Calculated properties

crystal	space group	system	functional	remark	result
LiHSO4	P21/c, monoclinic	conduction-band electrons	HSE06 + spin-orbit coupling	-	S (600 K, doping 1e+18 cm⁻³) -517 μV/K; S (600 K, doping 1e+19 cm⁻³) -321 μV/K; S (600 K, doping 1e+20 cm⁻³) -141 μV/K
Ca3Ga3SbSi2O14	P321, trigonal	valence-band holes	r²SCAN + spin-orbit coupling	The holes are so heavy that they may hop rather than move in bands, which the calculation assumes	S (600 K, doping 1e+18 cm⁻³) 853 μV/K; S (600 K, doping 1e+19 cm⁻³) 655 μV/K; S (600 K, doping 1e+20 cm⁻³) 456 μV/K; S (600 K, doping 1e+21 cm⁻³) 257 μV/K
SeS	P1, triclinic	conduction-band electrons	HSE06 + spin-orbit coupling	-	S (600 K, doping 1e+18 cm⁻³) -661 μV/K; S (600 K, doping 1e+19 cm⁻³) -463 μV/K; S (600 K, doping 1e+20 cm⁻³) -274 μV/K; S (600 K, doping 1e+21 cm⁻³) -128 μV/K
Sr2ScAlO5	Ima2, orthorhombic	valence-band holes	HSE06 + spin-orbit coupling	-	S (600 K, doping 1e+18 cm⁻³) 694 μV/K; S (600 K, doping 1e+19 cm⁻³) 496 μV/K; S (600 K, doping 1e+20 cm⁻³) 301 μV/K; S (600 K, doping 1e+21 cm⁻³) 120 μV/K
NdZnSbO	P4/nmm, tetragonal	valence-band holes	HSE06	-	S (600 K, doping 1e+18 cm⁻³) 668 μV/K; S (600 K, doping 1e+19 cm⁻³) 470 μV/K; S (600 K, doping 1e+20 cm⁻³) 274 μV/K; S (600 K, doping 1e+21 cm⁻³) 89 μV/K
Ga4SiO8	C2/m, monoclinic	conduction-band electrons	r²SCAN + spin-orbit coupling	-	S (600 K, doping 1e+18 cm⁻³) -438 μV/K; S (600 K, doping 1e+19 cm⁻³) -245 μV/K; S (600 K, doping 1e+20 cm⁻³) -88 μV/K
TiCoAs	Pnma, orthorhombic	conduction-band electrons	HSE06 + spin-orbit coupling	-	S (600 K, doping 1e+18 cm⁻³) -16 μV/K; S (600 K, doping 1e+19 cm⁻³) -17 μV/K; S (600 K, doping 1e+20 cm⁻³) -23 μV/K; S (600 K, doping 1e+21 cm⁻³) -46 μV/K
perovskite BiInO3	Pna21, orthorhombic	valence-band holes	HSE06 + spin-orbit coupling	-	S (600 K, doping 1e+18 cm⁻³) 819 μV/K; S (600 K, doping 1e+19 cm⁻³) 620 μV/K; S (600 K, doping 1e+20 cm⁻³) 422 μV/K; S (600 K, doping 1e+21 cm⁻³) 223 μV/K
CaTiGeO5	C2/c	electrons	HSE06 + spin-orbit coupling	-	S (600 K, doping 1e+18 cm⁻³) -638 μV/K; S (600 K, doping 1e+19 cm⁻³) -441 μV/K; S (600 K, doping 1e+20 cm⁻³) -254 μV/K; S (600 K, doping 1e+21 cm⁻³) -126 μV/K
CsICl2	R-3m, rhombohedral	valence-band holes	HSE06 + spin-orbit coupling	-	S (600 K, doping 1e+18 cm⁻³) 761 μV/K; S (600 K, doping 1e+19 cm⁻³) 563 μV/K; S (600 K, doping 1e+20 cm⁻³) 366 μV/K; S (600 K, doping 1e+21 cm⁻³) 172 μV/K
LaCuW2O8	P-1, triclinic	conduction-band electrons	r²SCAN + spin-orbit coupling	-	S (600 K, doping 1e+18 cm⁻³) -708 μV/K; S (600 K, doping 1e+19 cm⁻³) -510 μV/K; S (600 K, doping 1e+20 cm⁻³) -313 μV/K; S (600 K, doping 1e+21 cm⁻³) -127 μV/K
GaSe2	P-1, triclinic	conduction-band electrons	HSE06 + spin-orbit coupling	-	S (600 K, doping 1e+18 cm⁻³) -491 μV/K; S (600 K, doping 1e+19 cm⁻³) -299 μV/K; S (600 K, doping 1e+20 cm⁻³) -146 μV/K; S (600 K, doping 1e+21 cm⁻³) -49 μV/K
PrP5	P21/m, monoclinic	conduction-band electrons	r²SCAN + spin-orbit coupling	The undoped crystal's own electrons and holes change the coefficient by 10 μV/K or more up to 10¹⁸ per cm³ at 300 K, up to 10¹⁹ at 600 K and up to 10²⁰ at 900 K, and the second set's often at heavier doping and lower temperature too. Those values hang on the gap, and on giving electrons and holes the same relaxation time. r2SCAN usually makes a gap too narrow. In the DFT code and without spin-orbit coupling, HSE06 gives these bands a gap of 0.53 eV	S (600 K, doping 1e+18 cm⁻³) -59 μV/K; S (600 K, doping 1e+19 cm⁻³) -139 μV/K; S (600 K, doping 1e+20 cm⁻³) -130 μV/K
LiCaMgSiN3	C2/m, monoclinic	conduction-band electrons	r²SCAN + spin-orbit coupling	-	S (600 K, doping 1e+18 cm⁻³) -660 μV/K; S (600 K, doping 1e+19 cm⁻³) -462 μV/K; S (600 K, doping 1e+20 cm⁻³) -267 μV/K; S (600 K, doping 1e+21 cm⁻³) -102 μV/K
SbO(AsO4)	C2/c, monoclinic	conduction-band electrons	r²SCAN + spin-orbit coupling	-	S (600 K, doping 1e+18 cm⁻³) -478 μV/K; S (600 K, doping 1e+19 cm⁻³) -283 μV/K; S (600 K, doping 1e+20 cm⁻³) -114 μV/K
CaHgO2	R-3m, rhombohedral	valence-band holes	HSE06 + spin-orbit coupling	-	S (600 K, doping 1e+18 cm⁻³) 692 μV/K; S (600 K, doping 1e+19 cm⁻³) 495 μV/K; S (600 K, doping 1e+20 cm⁻³) 304 μV/K; S (600 K, doping 1e+21 cm⁻³) 145 μV/K
CaTiF6	Fm-3m, cubic	conduction-band electrons	r²SCAN + spin-orbit coupling	The electrons are so heavy that they may hop rather than move in bands, which the calculation assumes	S (600 K, doping 1e+18 cm⁻³) -872 μV/K; S (600 K, doping 1e+19 cm⁻³) -674 μV/K; S (600 K, doping 1e+20 cm⁻³) -475 μV/K; S (600 K, doping 1e+21 cm⁻³) -276 μV/K
AlF3	Pm-3m	electrons	HSE06 + spin-orbit coupling	-	S (600 K, doping 1e+18 cm⁻³) -508 μV/K; S (600 K, doping 1e+19 cm⁻³) -312 μV/K; S (600 K, doping 1e+20 cm⁻³) -134 μV/K
AgTaO(SeO3)2	Cmcm, orthorhombic	conduction-band electrons	HSE06 + spin-orbit coupling	-	S (600 K, doping 1e+18 cm⁻³) -709 μV/K; S (600 K, doping 1e+19 cm⁻³) -511 μV/K; S (600 K, doping 1e+20 cm⁻³) -313 μV/K; S (600 K, doping 1e+21 cm⁻³) -127 μV/K
ramsdellite TiO2	Pnma	electrons	r²SCAN + spin-orbit coupling	-	S (600 K, doping 1e+18 cm⁻³) -790 μV/K; S (600 K, doping 1e+19 cm⁻³) -592 μV/K; S (600 K, doping 1e+20 cm⁻³) -394 μV/K; S (600 K, doping 1e+21 cm⁻³) -206 μV/K
rhombohedral Al4C3	R-3m, rhombohedral	conduction-band electrons	HSE06 + spin-orbit coupling	-	S (600 K, doping 1e+18 cm⁻³) -612 μV/K; S (600 K, doping 1e+19 cm⁻³) -415 μV/K; S (600 K, doping 1e+20 cm⁻³) -228 μV/K; S (600 K, doping 1e+21 cm⁻³) -68 μV/K
CdSc2S4 thiospinel	-	valence-band holes	r²SCAN + spin-orbit coupling	-	S (600 K, doping 1e+18 cm⁻³) 673 μV/K; S (600 K, doping 1e+19 cm⁻³) 476 μV/K; S (600 K, doping 1e+20 cm⁻³) 283 μV/K; S (600 K, doping 1e+21 cm⁻³) 116 μV/K
K3SiF7	P4/mbm, tetragonal	conduction-band electrons	r²SCAN + spin-orbit coupling	-	S (600 K, doping 1e+18 cm⁻³) -506 μV/K; S (600 K, doping 1e+19 cm⁻³) -310 μV/K; S (600 K, doping 1e+20 cm⁻³) -133 μV/K
La2HfN2S2	I4/mmm, tetragonal	valence-band holes	r²SCAN + spin-orbit coupling	The undoped crystal's own electrons and holes change the coefficient by 10 μV/K or more up to 10¹⁸ per cm³ at 900 K, and the second set's often at heavier doping and lower temperature too. Those values hang on the gap, and on giving electrons and holes the same relaxation time. r2SCAN usually makes a gap too narrow. HSE06 gives these bands a gap of 1.62 eV	S (600 K, doping 1e+18 cm⁻³) 529 μV/K; S (600 K, doping 1e+19 cm⁻³) 333 μV/K; S (600 K, doping 1e+20 cm⁻³) 150 μV/K; S (600 K, doping 1e+21 cm⁻³) 55 μV/K